DFT-r2SCAN gives a Bi substitutional on Mo (Bi_{Mo}) in hexagonal MoAl5 in P6_322, No. 182 (1 in 8) a density of states within about 0.4 eV of the Fermi energy of 0.299 states/eV per atom.

DFT-r2SCAN predicts that a B substitutional on C (B_{C}) (next to 6 W) in hexagonal NbW2C3 in P-6m2, No. 187 (1 in 12) has a density of states within about 0.4 eV of the Fermi energy of 0.437 states/eV per atom.

rMS-RPBEl gives Te substituting for S (5-fold site) in Sc3S4 in P-1 (1 in 16) a density of states within about 0.4 eV of the Fermi energy of 0.312 states/eV per atom.

LAK predicts that a neutral Sc monovacancy (V_{Sc}) in rock-salt ScN in Fm-3m, No. 225 (32-atom cell) (remark: doubtful: a missing or small moment may come from starting with too little spin, or none) has a density of states within about 0.4 eV of the Fermi energy of 0.254 states/eV per atom.

DFT-PBEsol gives a neutral Ni vacancy (next to 4 Fe and 8 Ni) in FeNi6Ge in P4/mmm (32-atom cell) a density of states within about 0.4 eV of the Fermi energy of 0.840 states/eV per atom, an electron spin polarization in an energy window around EF of -27.49 %, a total magnetization of the cell of 20.49 μB and a maximum local spin moment of 2.915 μB.

DFT-r2SCAN gives rhombohedral BaCu2In in R-3m, No. 166 a density of states within about 0.4 eV of the Fermi energy of 0.503 states/eV per atom.

vdW-DF2 predicts that SrCo2Ga9 in P6/mmm (remark: doubtful) has a density of states within about 0.4 eV of the Fermi energy of 0.407 states/eV per atom.

DFT-r2SCAN gives a Te substitutional on Se (Te_{Se}) (next to 1 Ca and 3 Mo) in rhombohedral CaMo6Se8 in R-3, No. 148 (1 in 16) a density of states within about 0.4 eV of the Fermi energy of 0.377 states/eV per atom.